Relaxed structures from a DFT study of Mn on Mo's site beside an adatom of H in free-standing monolayer 2H-MoSe2

They can include metastable forms and reference structures, such as a clean host or a free molecule. Learned potentials proposed many of the starting structures, and made any amorphous part.

A slab (HMnMo35Se72, net moment 2 μB), relaxed in HSE06:
109
Lattice="19.6876 0 0 -9.8438 17.05 0 0 0 19" pbc="T T F"
Se 3.323 1.902 7.841
Se 6.577 1.893 7.85
Se 9.836 1.896 7.847
Se 13.091 1.9 7.849
Se 16.322 1.939 7.812
Se -1.642 4.71 7.838
Se 1.639 4.723 7.835
Se 8.199 4.744 7.849
Se 11.471 4.747 7.849
Se 3.279 7.574 7.846
Se 6.561 7.587 7.847
Se 13.118 7.589 7.847
Se -4.912 10.411 7.85
Se -1.633 10.406 7.848
Se 1.641 10.41 7.849
Se 4.916 10.417 7.848
Se 8.201 10.432 7.85
Se 11.486 10.429 7.849
Se -6.526 13.247 7.834
Se 0.007 13.252 7.849
Se 6.534 13.257 7.834
Se -4.885 16.091 7.836
Se -1.625 16.096 7.846
Se 1.637 16.101 7.849
Se 4.904 16.107 7.836
Se 0.02 1.803 7.915
Se 4.925 4.747 7.85
Se 14.744 4.757 7.85
Se -3.279 7.566 7.85
Se 0 7.557 7.855
Se 9.839 7.59 7.85
Se -3.263 13.25 7.85
Se 3.276 13.26 7.851
Se 9.851 13.282 7.863
Se -8.156 16.099 7.875
Se 8.188 16.095 7.88
Mo 3.376 0.031 9.498
Mo 9.847 0 9.5
Mo 13.114 0.002 9.501
Mo 16.335 0.051 9.5
H 17.867 1.017 9.499
Mo 8.207 2.847 9.499
Mo 11.466 2.85 9.5
Mo 17.978 2.838 9.499
Mo 1.712 2.856 9.498
Mo 4.943 2.851 9.498
Mo 14.717 2.865 9.501
Mo -0.007 5.651 9.499
Mo 3.271 5.685 9.498
Mo 6.563 5.696 9.498
Mo 9.836 5.695 9.499
Mo 13.11 5.7 9.5
Mo 16.407 5.671 9.5
Mo -1.64 8.513 9.499
Mo 1.642 8.516 9.499
Mo 4.917 8.525 9.499
Mo 8.198 8.538 9.499
Mo 11.482 8.537 9.499
Mo 14.767 8.517 9.499
Mo -6.55 11.364 9.499
Mo -3.268 11.355 9.499
Mo 0.004 11.357 9.5
Mo 3.279 11.363 9.5
Mo 6.552 11.372 9.499
Mo 9.845 11.374 9.499
Mo -8.137 14.18 9.498
Mo -4.902 14.198 9.499
Mo -1.626 14.203 9.5
Mo 1.639 14.207 9.5
Mo 4.916 14.216 9.5
Mo 8.15 14.179 9.499
Mn 9.897 16.898 9.498
Mo -3.258 17.038 9.499
Se 0.021 1.803 11.081
Se 6.577 1.893 11.148
Se 4.925 4.747 11.146
Se 8.199 4.744 11.149
Se -3.279 7.566 11.149
Se 0 7.557 11.143
Se 6.561 7.586 11.15
Se 9.838 7.59 11.148
Se -4.912 10.411 11.148
Se 4.917 10.417 11.15
Se 8.201 10.431 11.148
Se 11.486 10.429 11.149
Se -3.263 13.25 11.148
Se 3.276 13.26 11.149
Se 9.851 13.281 11.134
Se -8.156 16.1 11.121
Se 8.19 16.095 11.118
Se 3.322 1.902 11.155
Se 9.835 1.897 11.152
Se 13.091 1.901 11.152
Se 16.323 1.94 11.188
Se -1.641 4.71 11.161
Se 1.639 4.722 11.161
Se 11.471 4.748 11.15
Se 14.744 4.758 11.15
Se 3.279 7.573 11.151
Se 13.118 7.59 11.152
Se -1.633 10.406 11.151
Se 1.641 10.41 11.15
Se -6.526 13.248 11.164
Se 0.006 13.252 11.151
Se 6.536 13.256 11.165
Se -4.885 16.092 11.162
Se -1.626 16.096 11.153
Se 1.636 16.101 11.153
Se 4.905 16.107 11.165

A slab (HMnMo35Se72, charge +2), relaxed in HSE06:
109
Lattice="19.6876 0 0 -9.8438 17.05 0 0 0 19" pbc="T T F"
Se 3.284 1.896 7.216
Se 6.558 1.893 7.211
Se 9.835 1.892 7.209
Se 13.114 1.892 7.222
Se 16.388 1.891 7.21
Se -1.643 4.709 7.225
Se 1.634 4.724 7.215
Se 4.919 4.732 7.211
Se 8.197 4.732 7.21
Se 11.475 4.732 7.209
Se 14.754 4.733 7.211
Se -3.291 7.564 7.214
Se -0.009 7.564 7.214
Se 3.274 7.566 7.214
Se 6.556 7.57 7.209
Se 9.836 7.571 7.209
Se 13.116 7.572 7.21
Se -4.938 10.417 7.214
Se -1.653 10.412 7.214
Se 1.632 10.412 7.213
Se 4.913 10.408 7.215
Se 8.196 10.411 7.222
Se 11.476 10.41 7.211
Se 6.549 13.243 7.215
Se 9.832 13.247 7.21
Se -6.587 13.272 7.225
Se -3.297 13.26 7.214
Se -0.011 13.257 7.213
Se 3.277 13.258 7.226
Se -4.935 16.103 7.215
Se -1.654 16.101 7.214
Se 1.626 16.101 7.215
Se 4.9 16.1 7.215
Se 0.011 1.812 7.296
Se -8.269 16.153 7.296
Se 8.257 16.133 7.367
Mn 0.053 0.03 8.917
Mo 3.283 0.009 8.881
Mo 6.549 0.002 8.866
Mo 9.831 0.001 8.865
Mo 16.322 0.04 8.888
Mo 1.649 2.838 8.881
Mo 4.922 2.841 8.869
Mo 8.197 2.838 8.863
Mo 11.471 2.84 8.865
Mo 14.76 2.849 8.874
Mo 18.046 2.808 8.88
Mo -0.004 5.668 8.87
Mo 3.277 5.67 8.866
Mo 6.557 5.679 8.863
Mo 9.837 5.679 8.862
Mo 13.115 5.678 8.863
Mo 16.395 5.666 8.868
Mo -1.651 8.513 8.864
Mo 1.632 8.514 8.864
Mo 4.917 8.513 8.865
Mo 8.196 8.513 8.865
Mo 11.475 8.518 8.863
Mo 14.754 8.518 8.863
Mo -3.296 11.364 8.864
Mo -0.009 11.361 8.864
Mo 3.275 11.355 8.867
Mo 6.548 11.357 8.874
Mo 9.847 11.357 8.873
Mo 13.104 11.365 8.868
Mo 8.196 14.115 8.888
Mo -4.937 14.212 8.87
Mo -1.654 14.205 8.864
Mo 1.628 14.208 8.867
Mo 4.928 14.211 8.877
Mo 11.455 14.224 8.88
Mo 3.266 17.042 8.874
Se 8.263 16.137 10.313
Se 0.019 1.85 10.488
Se 3.297 1.903 10.538
Se 6.563 1.894 10.52
Se 9.832 1.893 10.519
Se 13.105 1.898 10.519
Se 16.377 1.914 10.548
Se -1.645 4.723 10.52
Se 1.639 4.739 10.528
Se 4.923 4.736 10.52
Se 8.198 4.733 10.515
Se 11.473 4.735 10.517
Se 14.749 4.743 10.524
Se -3.292 7.569 10.515
Se -0.01 7.57 10.517
Se 3.274 7.568 10.515
Se 6.556 7.568 10.518
Se 9.837 7.568 10.517
Se 13.116 7.572 10.516
Se -4.934 10.415 10.515
Se -1.653 10.412 10.513
Se 1.629 10.41 10.516
Se 4.907 10.4 10.522
Se 8.197 10.399 10.519
Se 11.482 10.401 10.524
Se 6.535 13.228 10.543
Se 9.846 13.225 10.548
Se -6.576 13.263 10.52
Se -3.292 13.256 10.517
Se -0.014 13.255 10.516
Se 3.268 13.253 10.516
Se -8.232 16.141 10.488
Se -4.92 16.099 10.528
Se -1.652 16.1 10.516
Se 1.616 16.099 10.522
Se 4.88 16.095 10.543
H 8.328 16.174 11.791

A slab (HMnMo35Se72, charge +2, net moment 2 μB), relaxed in HSE06:
109
Lattice="19.6876 0 0 -9.8438 17.05 0 0 0 19" pbc="T T F"
Se 3.317 1.918 7.184
Se 6.589 1.899 7.208
Se 9.853 1.897 7.231
Se 0.005 1.975 7.152
Se -1.655 4.746 7.222
Se 8.215 4.743 7.223
Se 11.484 4.735 7.236
Se 14.755 4.729 7.243
Se 1.652 4.782 7.192
Se 4.94 4.756 7.209
Se -3.29 7.575 7.231
Se -0.004 7.587 7.222
Se 3.288 7.594 7.222
Se 6.569 7.586 7.228
Se 9.842 7.581 7.239
Se 13.119 7.574 7.232
Se -4.928 10.411 7.234
Se -1.641 10.417 7.226
Se 1.642 10.424 7.234
Se 11.468 10.418 7.239
Se -6.542 13.235 7.206
Se -3.27 13.252 7.221
Se 0.005 13.259 7.236
Se -8.11 16.067 7.175
Se -4.866 16.093 7.192
Se -1.621 16.1 7.219
Se 1.639 16.1 7.245
Se 13.12 1.89 7.259
Se 16.381 1.856 7.288
Se 4.923 10.423 7.253
Se 8.2 10.425 7.26
Se 3.284 13.264 7.27
Se 6.538 13.254 7.286
Se 9.797 13.285 7.29
Se 4.908 16.096 7.291
Se 8.233 16.117 7.517
Mn 0.287 0.197 8.733
Mo 3.348 0.006 8.83
Mo 1.672 2.887 8.83
Mo 6.583 0.002 8.864
Mo 9.839 0.002 8.886
Mo 8.208 2.848 8.874
Mo 11.477 2.846 8.896
Mo 4.942 2.852 8.851
Mo 14.752 2.851 8.915
Mo 18.031 2.865 8.883
Mo 0.003 5.686 8.867
Mo 3.29 5.693 8.863
Mo 6.571 5.689 8.874
Mo 9.845 5.684 8.885
Mo 13.118 5.687 8.891
Mo 16.4 5.682 8.887
Mo -1.646 8.525 8.879
Mo 1.64 8.525 8.878
Mo 4.926 8.517 8.888
Mo 8.198 8.523 8.896
Mo 11.487 8.526 8.89
Mo 14.758 8.519 8.885
Mo -3.281 11.363 8.878
Mo -0.004 11.363 8.885
Mo 3.271 11.357 8.904
Mo 6.555 11.356 8.925
Mo 9.846 11.362 8.914
Mo 13.113 11.368 8.884
Mo -8.149 14.169 8.878
Mo -4.918 14.205 8.865
Mo -1.642 14.21 8.878
Mo 1.628 14.209 8.903
Mo 4.911 14.201 8.95
Mo 3.251 17.046 8.921
Mo 16.293 0.002 9.011
Mo 8.119 14.116 9.007
Se -8.192 16.111 10.445
Se 0.028 1.885 10.473
Se 3.297 1.907 10.486
Se 6.567 1.9 10.517
Se 9.831 1.9 10.539
Se 1.652 4.744 10.513
Se 4.929 4.737 10.515
Se 8.203 4.736 10.532
Se 11.477 4.742 10.545
Se -1.63 4.751 10.535
Se -3.283 7.579 10.536
Se -0.002 7.575 10.526
Se 3.278 7.57 10.53
Se 6.561 7.565 10.542
Se 9.845 7.571 10.541
Se 13.124 7.578 10.545
Se -4.923 10.417 10.531
Se -1.646 10.415 10.535
Se 1.625 10.406 10.544
Se -6.527 13.251 10.543
Se -3.281 13.26 10.526
Se -0.019 13.255 10.541
Se -4.9 16.108 10.515
Se -1.645 16.104 10.532
Se 13.099 1.908 10.562
Se 16.395 1.943 10.583
Se 14.756 4.757 10.552
Se 4.902 10.388 10.557
Se 8.209 10.397 10.564
Se 11.493 10.407 10.552
Se 3.242 13.241 10.568
Se 6.489 13.181 10.633
Se 9.872 13.253 10.577
Se 1.6 16.1 10.559
Se 4.815 16.091 10.623
Se 8.069 16.038 10.737
H 7.222 15.554 11.848

A slab (HMnMo35Se72, charge +1, net moment 1 μB), relaxed in HSE06:
109
Lattice="19.6876 0 0 -9.8438 17.05 0 0 0 19" pbc="T T F"
Se 3.316 1.914 7.196
Se 6.593 1.903 7.211
Se 9.863 1.902 7.231
Se 0.021 1.975 7.178
Se 8.222 4.747 7.225
Se 11.496 4.741 7.238
Se 14.77 4.734 7.244
Se -1.642 4.755 7.223
Se 1.661 4.79 7.193
Se 4.945 4.758 7.211
Se -3.278 7.583 7.233
Se 0.007 7.595 7.224
Se 3.297 7.599 7.222
Se 6.579 7.591 7.231
Se 9.854 7.585 7.238
Se 13.131 7.581 7.237
Se -4.916 10.419 7.233
Se -1.631 10.425 7.229
Se 1.653 10.431 7.234
Se 4.932 10.428 7.245
Se 11.485 10.424 7.244
Se -6.546 13.25 7.223
Se -3.263 13.258 7.224
Se 0.017 13.266 7.234
Se -8.122 16.081 7.178
Se -4.865 16.093 7.193
Se -1.614 16.105 7.222
Se 1.654 16.107 7.245
Se 13.135 1.896 7.257
Se 16.4 1.864 7.285
Se 8.209 10.427 7.257
Se 3.298 13.271 7.264
Se 6.565 13.266 7.285
Se 9.815 13.271 7.285
Se 4.928 16.102 7.285
Se 8.253 16.131 7.48
Mn 0.271 0.155 8.753
Mo 1.675 2.905 8.836
Mo -6.49 17.047 8.836
Mo 6.585 0.006 8.864
Mo 9.851 0.008 8.885
Mo 13.114 0.003 8.916
Mo 8.218 2.849 8.874
Mo 11.49 2.849 8.894
Mo -1.647 2.88 8.886
Mo 4.948 2.856 8.853
Mo 14.767 2.854 8.913
Mo -3.275 5.691 8.888
Mo 0.014 5.695 8.869
Mo 3.298 5.699 8.864
Mo 6.577 5.692 8.874
Mo 9.855 5.69 8.885
Mo 13.133 5.691 8.891
Mo -4.915 8.529 8.886
Mo -1.634 8.531 8.88
Mo 1.651 8.533 8.878
Mo 4.933 8.527 8.885
Mo 8.213 8.525 8.894
Mo 11.495 8.528 8.891
Mo -6.552 11.368 8.887
Mo -3.272 11.369 8.88
Mo 0.008 11.371 8.884
Mo 3.286 11.365 8.899
Mo 6.56 11.355 8.916
Mo 9.855 11.361 8.913
Mo -8.173 14.184 8.885
Mo -4.904 14.215 8.869
Mo -1.629 14.213 8.878
Mo 1.642 14.213 8.899
Mo 4.922 14.208 8.94
Mo 16.326 0.002 8.996
Mo 8.166 14.137 8.996
Se 0.033 1.896 10.468
Se 3.3 1.905 10.483
Se 6.573 1.904 10.515
Se 9.843 1.903 10.537
Se 4.935 4.74 10.515
Se 8.211 4.74 10.528
Se 11.489 4.746 10.542
Se -1.62 4.762 10.537
Se 1.661 4.756 10.52
Se 14.771 4.759 10.55
Se -3.271 7.587 10.536
Se 0.011 7.584 10.526
Se 3.289 7.579 10.528
Se 6.57 7.572 10.537
Se 9.855 7.576 10.541
Se 13.136 7.584 10.542
Se -4.908 10.423 10.536
Se -1.634 10.423 10.533
Se 1.639 10.416 10.539
Se 11.507 10.412 10.55
Se -6.529 13.266 10.537
Se -3.27 13.267 10.526
Se -0.004 13.261 10.539
Se -8.184 16.13 10.469
Se -4.894 16.11 10.52
Se -1.636 16.109 10.528
Se 13.115 1.911 10.559
Se 16.413 1.941 10.576
Se 4.914 10.398 10.553
Se 8.213 10.402 10.559
Se 3.261 13.249 10.562
Se 6.518 13.196 10.611
Se 9.888 13.243 10.576
Se 1.618 16.106 10.553
Se 4.843 16.096 10.611
Se 8.106 16.047 10.732
H 7.238 15.545 11.822

A slab (HMnMo35Se72, charge +2), relaxed in rev-vdW-DF2:
109
Lattice="19.8217 0 0 -9.9108 17.1661 0 0 0 19" pbc="T T F"
Se 3.317 1.915 7.189
Se 6.612 1.912 7.184
Se 9.91 1.911 7.182
Se 13.21 1.912 7.194
Se 16.506 1.918 7.182
Se -1.645 4.75 7.196
Se 1.653 4.76 7.187
Se 4.962 4.77 7.184
Se 8.261 4.77 7.183
Se 11.561 4.77 7.183
Se 14.861 4.772 7.186
Se -3.304 7.621 7.189
Se 0.001 7.621 7.189
Se 3.306 7.623 7.188
Se 6.61 7.627 7.182
Se 9.911 7.627 7.183
Se 13.213 7.629 7.183
Se -4.963 10.494 7.189
Se -1.654 10.489 7.189
Se 1.655 10.489 7.188
Se 4.959 10.485 7.189
Se 8.261 10.484 7.194
Se 11.563 10.485 7.186
Se 6.609 13.343 7.187
Se 9.914 13.336 7.182
Se -6.62 13.366 7.196
Se -3.31 13.356 7.19
Se 0 13.355 7.188
Se 3.312 13.356 7.199
Se -4.962 16.218 7.187
Se -1.656 16.217 7.188
Se 1.649 16.218 7.189
Se 4.948 16.218 7.187
Se 0.016 1.834 7.269
Se 8.323 16.249 7.332
Se -8.314 16.263 7.269
Mn 0.064 0.037 8.904
Mo 3.316 0.017 8.876
Mo 6.601 0.008 8.862
Mo 9.908 0.008 8.861
Mo 13.211 0.002 8.87
Mo 16.445 0.055 8.882
Mo 18.165 2.839 8.876
Mo 1.673 2.863 8.876
Mo 4.966 2.867 8.865
Mo 8.261 2.864 8.859
Mo 11.557 2.866 8.861
Mo 14.864 2.874 8.87
Mo 0.005 5.71 8.866
Mo 3.308 5.713 8.862
Mo 6.611 5.723 8.859
Mo 9.912 5.722 8.858
Mo 13.211 5.724 8.86
Mo 16.515 5.709 8.865
Mo -1.653 8.577 8.861
Mo 1.654 8.578 8.861
Mo 4.961 8.576 8.861
Mo 8.26 8.575 8.861
Mo 11.562 8.579 8.86
Mo 14.862 8.581 8.86
Mo -3.31 11.446 8.861
Mo 0.001 11.445 8.86
Mo 3.31 11.44 8.864
Mo 6.607 11.44 8.87
Mo 9.92 11.436 8.87
Mo 13.202 11.448 8.865
Mo 8.27 14.214 8.883
Mo -4.964 14.316 8.866
Mo -1.655 14.31 8.861
Mo 1.651 14.313 8.864
Mo 4.975 14.317 8.872
Mo 11.542 14.312 8.876
Se 8.332 16.255 10.317
Se 0.026 1.868 10.502
Se 6.617 1.913 10.539
Se 9.908 1.912 10.538
Se 13.2 1.918 10.539
Se -1.647 4.761 10.542
Se 1.658 4.774 10.548
Se 4.965 4.774 10.539
Se 8.262 4.77 10.534
Se 11.559 4.772 10.536
Se 14.856 4.781 10.543
Se -3.305 7.626 10.534
Se 0.001 7.627 10.535
Se 3.306 7.625 10.534
Se 6.61 7.624 10.538
Se 9.912 7.624 10.536
Se 13.213 7.629 10.536
Se -4.959 10.491 10.534
Se -1.654 10.489 10.532
Se 1.652 10.488 10.535
Se 4.953 10.478 10.54
Se 8.261 10.473 10.539
Se 11.569 10.475 10.543
Se -6.611 13.359 10.542
Se -3.306 13.353 10.535
Se -0.002 13.353 10.535
Se 3.304 13.352 10.534
Se -4.947 16.215 10.548
Se -1.654 16.217 10.534
Se 1.64 16.217 10.539
Se -8.28 16.255 10.502
Se 3.33 1.923 10.555
Se 16.495 1.939 10.568
Se 6.595 13.327 10.561
Se 9.926 13.316 10.569
Se 4.929 16.214 10.561
H 8.428 16.311 11.818

A slab (HMnMo35Se72, charge +1, net moment 1 μB), relaxed in rev-vdW-DF2:
109
Lattice="19.8217 0 0 -9.9108 17.1661 0 0 0 19" pbc="T T F"
Se 0.015 1.892 7.218
Se 3.328 1.921 7.195
Se 6.624 1.912 7.212
Se 9.923 1.911 7.229
Se -1.654 4.745 7.238
Se 1.656 4.782 7.203
Se 4.968 4.781 7.212
Se 8.27 4.775 7.225
Se 11.569 4.769 7.237
Se 14.867 4.757 7.246
Se -3.306 7.621 7.236
Se -0.002 7.627 7.226
Se 3.309 7.636 7.223
Se 6.616 7.638 7.229
Se 9.915 7.634 7.237
Se 13.214 7.629 7.239
Se -4.964 10.492 7.236
Se -1.654 10.489 7.231
Se 1.657 10.495 7.233
Se 4.964 10.5 7.242
Se 11.553 10.497 7.246
Se -6.628 13.362 7.237
Se -3.307 13.351 7.226
Se 0.007 13.354 7.233
Se -8.265 16.234 7.219
Se -4.941 16.21 7.203
Se -1.643 16.214 7.223
Se 1.664 16.216 7.242
Se 13.223 1.908 7.253
Se 16.509 1.868 7.277
Se 8.263 10.497 7.253
Se 3.32 13.361 7.255
Se 6.627 13.373 7.289
Se 9.872 13.364 7.277
Se 4.984 16.219 7.29
Se 8.333 16.255 7.434
Mn 0.142 0.083 8.783
Mo 3.323 0.011 8.869
Mo 6.607 0.006 8.888
Mo 9.911 0.005 8.904
Mo 13.209 0.006 8.931
Mo 18.168 2.836 8.919
Mo 1.671 2.872 8.869
Mo 4.969 2.869 8.88
Mo 8.265 2.864 8.896
Mo 11.563 2.865 8.914
Mo 14.868 2.861 8.936
Mo 0.008 5.712 8.895
Mo 3.309 5.719 8.888
Mo 6.613 5.725 8.896
Mo 9.915 5.725 8.907
Mo 13.217 5.722 8.914
Mo 16.52 5.711 8.912
Mo -4.956 8.583 8.909
Mo -1.652 8.578 8.902
Mo 1.653 8.58 8.898
Mo 4.96 8.581 8.904
Mo 8.263 8.582 8.914
Mo 11.564 8.585 8.914
Mo -3.308 11.446 8.902
Mo 0 11.444 8.903
Mo 3.306 11.443 8.915
Mo 6.61 11.436 8.931
Mo 9.912 11.446 8.936
Mo 13.207 11.452 8.912
Mo -4.96 14.317 8.895
Mo -1.654 14.308 8.899
Mo 1.652 14.307 8.916
Mo 11.54 14.316 8.919
Mo 16.498 0.008 9.014
Mo 4.957 14.306 8.952
Mo 8.256 14.283 9.014
Se 0.028 1.825 10.486
Se 3.317 1.915 10.547
Se -8.317 16.278 10.486
Se 6.609 1.912 10.562
Se 9.904 1.911 10.579
Se 13.201 1.918 10.602
Se 16.518 1.939 10.635
Se -1.634 4.76 10.579
Se 1.66 4.758 10.563
Se 4.96 4.768 10.562
Se 8.259 4.768 10.573
Se 11.561 4.773 10.586
Se 14.866 4.781 10.595
Se -3.299 7.627 10.58
Se 0.003 7.622 10.57
Se 3.304 7.62 10.569
Se 6.607 7.622 10.579
Se 9.914 7.625 10.586
Se 13.217 7.631 10.586
Se -4.955 10.496 10.58
Se -1.654 10.489 10.574
Se 1.646 10.482 10.578
Se 4.947 10.472 10.589
Se 8.262 10.473 10.602
Se 11.573 10.484 10.595
Se 3.286 13.341 10.601
Se 6.579 13.305 10.631
Se 9.938 13.335 10.635
Se -6.606 13.371 10.578
Se -3.309 13.358 10.57
Se -0.01 13.351 10.578
Se -4.961 16.225 10.563
Se -1.66 16.217 10.569
Se 1.632 16.214 10.59
Se 4.902 16.211 10.631
Se 8.18 16.166 10.821
H 7.187 15.593 11.805

A slab (HMnMo35Se72, net moment 2 μB), relaxed in rev-vdW-DF2:
109
Lattice="19.8217 0 0 -9.9108 17.1661 0 0 0 19" pbc="T T F"
Se 3.314 1.916 7.209
Se 6.618 1.906 7.223
Se 9.925 1.904 7.24
Se 0.025 1.991 7.173
Se -1.655 4.773 7.243
Se 1.665 4.827 7.197
Se 4.966 4.781 7.217
Se 8.27 4.767 7.235
Se 11.573 4.761 7.247
Se -3.306 7.63 7.244
Se -0.003 7.649 7.229
Se 6.613 7.633 7.239
Se 9.916 7.625 7.248
Se 13.219 7.622 7.25
Se 3.31 7.651 7.228
Se -4.963 10.491 7.247
Se -1.655 10.498 7.241
Se 1.655 10.504 7.242
Se 4.959 10.498 7.25
Se -6.632 13.352 7.246
Se -3.312 13.352 7.241
Se 0.005 13.357 7.244
Se -8.285 16.22 7.244
Se -4.954 16.204 7.216
Se -1.648 16.212 7.236
Se 13.233 1.899 7.265
Se 16.527 1.859 7.284
Se 14.874 4.753 7.254
Se 8.255 10.482 7.267
Se 11.557 10.484 7.261
Se 9.873 13.326 7.288
Se 3.322 13.36 7.27
Se 6.626 13.357 7.295
Se 1.668 16.212 7.254
Se 4.998 16.209 7.302
Se 8.397 16.249 7.508
Mn 0.201 0.25 8.783
Mo 6.599 0 8.898
Mo 9.912 0 8.914
Mo -1.64 2.862 8.916
Mo 1.661 2.929 8.863
Mo 4.963 2.871 8.883
Mo 8.264 2.857 8.904
Mo 11.569 2.857 8.923
Mo 14.881 2.857 8.942
Mo -3.301 5.723 8.919
Mo 0.013 5.74 8.897
Mo 3.312 5.738 8.892
Mo 6.61 5.72 8.902
Mo 9.917 5.715 8.915
Mo 13.223 5.714 8.923
Mo -4.953 8.582 8.92
Mo -1.652 8.589 8.911
Mo 1.652 8.591 8.906
Mo 4.956 8.582 8.912
Mo 8.259 8.568 8.924
Mo 11.568 8.57 8.925
Mo -6.607 11.447 8.925
Mo -3.308 11.446 8.914
Mo -0.002 11.449 8.914
Mo 3.303 11.441 8.927
Mo 6.595 11.426 8.944
Mo 9.908 11.417 8.95
Mo -4.968 14.314 8.908
Mo -1.655 14.307 8.911
Mo 1.651 14.306 8.927
Mo 11.525 14.252 8.933
Mo -6.596 17.163 8.879
Mo 3.307 17.163 8.942
Mo 16.508 -0.001 9.019
Mo 8.254 14.211 9.033
Mo 4.963 14.296 8.967
Se 0.047 1.907 10.512
Se 3.299 1.919 10.538
Se -8.347 16.269 10.488
Se 6.599 1.91 10.567
Se 9.906 1.906 10.586
Se 13.213 1.912 10.608
Se 16.542 1.934 10.632
Se -1.63 4.78 10.579
Se 1.666 4.794 10.571
Se 4.955 4.767 10.566
Se 8.257 4.761 10.578
Se 11.565 4.765 10.593
Se 14.875 4.774 10.601
Se -3.297 7.633 10.59
Se 0.003 7.637 10.578
Se 3.303 7.63 10.577
Se 6.602 7.614 10.586
Se 9.914 7.614 10.594
Se 13.223 7.622 10.595
Se -4.954 10.492 10.593
Se -1.655 10.495 10.585
Se 1.643 10.488 10.589
Se 4.939 10.466 10.603
Se 8.252 10.456 10.612
Se 11.578 10.468 10.604
Se 3.286 13.34 10.611
Se -6.609 13.363 10.598
Se -3.313 13.359 10.58
Se -0.011 13.353 10.59
Se -4.976 16.223 10.575
Se -1.665 16.217 10.578
Se 1.637 16.212 10.599
Se 4.917 16.206 10.641
Se 6.57 13.282 10.659
Se 9.942 13.292 10.656
Se 8.223 16.141 10.79
H 7.249 15.634 11.827

A slab (HMnMo35Se72, charge -1, net moment 3 μB), relaxed in rev-vdW-DF2:
109
Lattice="19.8217 0 0 -9.9108 17.1661 0 0 0 19" pbc="T T F"
Se 3.309 1.911 7.194
Se 6.62 1.903 7.209
Se 9.921 1.904 7.233
Se 0.001 1.972 7.179
Se -1.664 4.776 7.227
Se 1.654 4.819 7.186
Se 4.958 4.782 7.209
Se 8.265 4.772 7.227
Se 11.567 4.766 7.243
Se -3.306 7.632 7.237
Se -0.004 7.645 7.226
Se 6.61 7.64 7.233
Se 9.911 7.634 7.243
Se 13.215 7.63 7.244
Se 3.306 7.65 7.223
Se -4.955 10.487 7.237
Se -1.648 10.493 7.233
Se 1.658 10.503 7.236
Se 4.958 10.505 7.247
Se -6.607 13.338 7.228
Se -3.292 13.341 7.227
Se 0.014 13.351 7.236
Se -8.204 16.182 7.18
Se -4.911 16.189 7.186
Se -1.632 16.204 7.223
Se 1.666 16.207 7.247
Se 13.218 1.898 7.263
Se 16.496 1.875 7.279
Se 14.866 4.761 7.253
Se 8.253 10.498 7.263
Se 11.556 10.494 7.253
Se 9.872 13.348 7.279
Se 3.325 13.364 7.27
Se 6.625 13.376 7.292
Se 4.985 16.215 7.292
Se 8.409 16.299 7.539
Mn 0.347 0.201 8.744
Mo 1.657 2.925 8.847
Mo -6.549 17.139 8.847
Mo 4.961 2.864 8.865
Mo 8.259 2.858 8.892
Mo 11.557 2.86 8.917
Mo 14.857 2.866 8.939
Mo 18.119 2.887 8.908
Mo -3.298 5.732 8.914
Mo 0.006 5.733 8.89
Mo 3.301 5.736 8.882
Mo 6.605 5.724 8.892
Mo 9.91 5.722 8.907
Mo 13.214 5.725 8.917
Mo -4.952 8.585 8.913
Mo -1.652 8.589 8.905
Mo 1.652 8.591 8.9
Mo 4.953 8.586 8.906
Mo 8.256 8.578 8.917
Mo 11.565 8.581 8.917
Mo -6.595 11.444 8.914
Mo -3.299 11.441 8.905
Mo 0.002 11.445 8.908
Mo 3.301 11.442 8.923
Mo 6.591 11.44 8.94
Mo 9.91 11.434 8.94
Mo 11.558 14.247 8.909
Mo -4.944 14.305 8.89
Mo -1.645 14.301 8.9
Mo 1.649 14.304 8.923
Mo -3.293 17.157 8.882
Mo 0.001 17.163 8.906
Mo 3.292 17.154 8.94
Mo 16.447 0.03 9.023
Mo 8.251 14.229 9.023
Mo 4.96 14.308 8.966
Se 0.022 1.87 10.481
Se 3.295 1.902 10.508
Se 6.596 1.905 10.55
Se 4.948 4.759 10.55
Se -8.281 16.25 10.48
Se 9.897 1.906 10.577
Se 13.196 1.912 10.602
Se 16.511 1.959 10.635
Se -1.636 4.78 10.581
Se 1.655 4.775 10.56
Se 8.25 4.763 10.567
Se 11.557 4.771 10.584
Se 14.866 4.787 10.593
Se -3.297 7.636 10.585
Se 0.003 7.631 10.569
Se 3.299 7.625 10.569
Se 6.599 7.618 10.577
Se 9.91 7.623 10.585
Se 13.218 7.632 10.587
Se -4.947 10.493 10.585
Se -1.65 10.492 10.579
Se 1.645 10.485 10.584
Se 4.94 10.472 10.597
Se 8.254 10.472 10.602
Se 11.578 10.481 10.593
Se -0.008 13.348 10.584
Se 3.286 13.341 10.606
Se 9.952 13.319 10.635
Se -6.589 13.36 10.581
Se -3.301 13.353 10.569
Se -4.948 16.212 10.561
Se -1.658 16.211 10.569
Se 1.628 16.208 10.597
Se 6.575 13.301 10.655
Se 4.895 16.21 10.656
Se 8.225 16.193 10.745
H 7.307 15.662 11.821
